DFT results

Within PBE, the TaNbN2(11-20) surface (P-6m2) (4.4 Å thick) is found to have a mean distance to the nearest neighbour of 2.109 Å, a distance between the film's outermost nuclei of 2.795 Å and a shortest distance between two atoms of 2.050 Å.